DFT results

GGA-PBEsol run on tantalum niobium nitride (Ta₅Nb₃N₆) in C2/m, No. 12 finished: heat of formation = -1.13 eV/atom
TPSS run on lead tin zinc telluride (PbSn₂ZnTe₄) in Pmm2, No. 25 (remark: doubtful: it includes the strain energy of another functional's geometry) finished: heat of formation = -0.26 eV/atom